Computed values

1. ZrS2Br2 [P-1, #2], 2D sheet, 4-layer slab: r2SCAN+D3(BJ) mean NN distance 2.428 Å
2. CaO2 [Pna21, #33]: HSE06 hybrid DFT ΔE_f -2.0 eV/atom; vs experimental value: CaO2 (I4/mmm): formation enthalpy = -157.5 kcal/mol
3. Ni9RhFe2 [P4/mmm, #123]: DFT (PBEsol) cell parameter a 3.514 Å, c-axis length 10.56 Å
4. Ga4B2As5Sb [P3m1, #156], neutral B vacancy (site 1 of 2), supercell of 36 atoms: HSE12s (remark: doubtful) total magnetization of the cell 0.500 μ_B, highest spin moment of any atom 0.081 μ_B
5. HfTa3Mn2Au18 [I4mm]: PBEsol+DMFT calculated band gap 0.0 eV
6. Ir2YP2(100) slab [P4/nmm, #129], d_slab = 4.1 Å: HISS density of states N(E) averaged over approximately E_F ± 0.2 eV 0.439 states/eV per atom
7. NiFe2Mn [P-6m2, #187]: r2SCAN+rVV10 density of states N(E) averaged over approximately E_F ± 0.4 eV 0.971 states/eV per atom, spin polarization near the Fermi level -64.73 %, highest spin moment of any atom 3.499 μ_B
8. Na5HCl2F2 [C2/m, #12]: OFR2 (remark: doubtful: it includes the strain energy of another functional's geometry) ΔE_f -1.8 eV/atom
9. TaZrHf2S8 [Cm, #8], N replacing S (site 6 of 8), 1 in every 16 substituted: r2SCAN+D3(BJ) cell parameter a 24.20 Å, cell parameter along the b axis 3.551 Å, c-axis length 6.189 Å, average distance from the dopant site to its 3 nearest neighbors 2.060 Å, change in average atomic volume -0.745 %
10. Zr6MnSn2 [P-62m], neutral Mn-on-Sn antisite, 27-atom cell, from the pure elements: PET-OMat-S (machine-learned potential) energy of formation 2.1 eV
11. Co9GdSi2 [I41/amd, #141], Mn replacing Co (12-fold site), 1 in every 18 substituted: DFT (PBEsol) (remark: doubtful: the reference from which the result counts may be unsound) ΔE_sub -0.2 eV
12. Cu6LuO8 [I4/mmm, #139], Se replacing O, 1 in every 16 substituted: r2SCAN+SOC density of states N(E) averaged over approximately E_F ± 0.4 eV 0.423 states/eV per atom
13. Ge2Si13C [Cm, #8], neutral Si vacancy (site 2 of 13), supercell of 32 atoms: HSE06 hybrid DFT density of states N(E) averaged over approximately E_F ± 0.4 eV 0.095 states/eV per atom
14. Cu3Pd3Cr, (0001)-oriented slab, film thickness ~11 Å, plane indexed on the ordered lattice: HSE06 hybrid DFT (remark: not the ground state; doubtful: the cells may be in different spin or electronic states, so their differences needn't come from the stated change) work function φ 4.8 eV
15. CdCaRb2F6 [Fm-3m, #225], neutral interstitial He atom, supercell of 40 atoms: DSH calculated widest band gap in the vicinity of the Fermi level 11.06 eV, calculated HOMO-LUMO gap 11.06 eV
16. Rb4BeP2, (11-20) film, about 9 Å thick (on the ordered crystal's own axes), with Mg for the outermost Be: HSEsol calculated direct band gap 0.875 eV